Computed values

HfNNb2 [P4/nmm] by r2SCAN -> density of states within about 0.2 eV of the Fermi energy 0.770 states/eV per atom
NSnZr2 [P6_3/mmc] by HSE06 -> density of states within about 0.2 eV of the Fermi energy 0.344 states/eV per atom